We ran DFT-PBEsol on In2Al2PSb3 (Pmm2) and found that its lowest zone-center optical phonon frequency (negative if imaginary) is 39.19 cm^-1. We ran PET-OMat-S (machine-learned potential) on KCuH3 (Pm-3m) and found that its lowest zone-center optical phonon frequency (negative if imaginary) is 194.3 cm^-1. We ran MACE-MPA-0 (machine-learned potential) on SrAl2TiO6 (R32) and found that its lowest zone-center optical phonon frequency (negative if imaginary) is -349.6 cm^-1. When GeBiGaS4 (I-4m2) is calculated with PET-MAD-S 1.6 (machine-learned potential), the lowest zone-center optical phonon frequency (negative if imaginary) is -190.9 cm^-1. We ran PET-OMAD-S (machine-learned potential) on a two-dimensional crystal of ZnGeCl6 (at the lattice parameters of ZnGeBr6) and found that its lowest zone-center optical phonon frequency (negative if imaginary) is 65.79 cm^-1. We ran DFT-PBE on ordered In0.75Ga0.25Sb (P-43m) (remark: doubtful) and found that its lowest zone-center optical phonon frequency (negative if imaginary) is 34.22 cm^-1. When Li8PbO6 (R-3) is calculated with DFT-PBEsol, the lowest zone-center optical phonon frequency (negative if imaginary) is 173.2 cm^-1. When fluorite-type PtIn2 (at the lattice parameters of PtSn2) is calculated with MACE-MPA-0 (machine-learned potential), the lowest zone-center optical phonon frequency (negative if imaginary) is 113.2 cm^-1. We ran rev-vdW-DF2 on WSnTe4 (P-6m2) and found that its lowest zone-center optical phonon frequency (negative if imaginary) is 12.63 cm^-1. When Cs3AuSe (P63/mmc) is calculated with PET-OMAD-S (machine-learned potential), the lowest zone-center optical phonon frequency (negative if imaginary) is -25.86 cm^-1. When ordered Mg0.75Zn0.25O (Cmmm) (-1.2% equibiaxial strain in (001)) is calculated with DFT-PBEsol, the lowest zone-center optical phonon frequency (negative if imaginary) is 161.2 cm^-1 and the one-third of the trace of the high-frequency dielectric tensor is 3.562. When WRe (Cmmm) (+2% biaxial strain in (100), no Poisson relaxation) is calculated with EAM (force field), the lowest zone-center optical phonon frequency (negative if imaginary) is 89.90 cm^-1.